Calculated properties

When the transition state for conversion of NiCl2 and HBr into NiBrCl and HCl by homogeneous vapor-phase protonolysis (triplet pathway) is calculated with ωB97X-D3(BJ), the d(H–Cl) of the forming bond is 1.61 Å and the BO_Mayer(H–Cl) of the forming bond is 0.40.
When the encounter complex of RhCl3 and CH3C(O)OH in the gas-phase protolysis yielding Rh(CH3C(O)O)Cl2 and HCl (singlet state) is calculated with ωB97X-D3(BJ), the H-Cl bond distance (bond that forms during the reaction) is 2.11 Å and the Mayer bond order for the hydrogen–chlorine bond established in the course of the reaction is 0.14.